Formula, Symmetry, Method, Mean atomic volume [Å^3/atom]
Mg2Pb2Se3Te, P1, PET-MAD-S 1.6 (machine-learned potential), 27.0